Computed values

We ran r²SCAN+rVV10 on orthorhombic Cs2CdSn [No. 63] and found that its ρ_calc is 4.59 g/cm^3, its E_compound − E_competing phases is -59 meV/atom and its cohesion energy is 1.90 eV/atom.